amorphous Ga-Zn-O with Ga:Zn = 1:1, 36 Ga atoms, quenched sample no. 8, free of defects | r2SCAN meta-GGA (remark: not checked against measurements; a learned potential made the glass) | initial-state Ga 1s XPS shift (std. dev. over atoms): 0.31 eV | lowest Ga 1s core-electron binding energy (CEBE) shift from the site average in the initial-state picture: -0.58 eV | largest positive deviation of the initial-state Ga 1s core-electron binding energy (CEBE) from its mean over the atoms: 0.81 eV